First-principles data

- zinc-blende SiGe [F-43m], B on Ge's site next to interstitial H, an ordered alloy, in its lowest form at each charge: DFT-r2SCAN (remark: not checked against measurements) lowest principal value of the elastic dipole (positive if it expands the crystal) (charge 0) -7.3 eV, middle principal value of the elastic dipole (positive if it expands the crystal) (charge 0) -7.3 eV, highest principal value of the elastic dipole (positive if it expands the crystal) (charge 0) -1.0 eV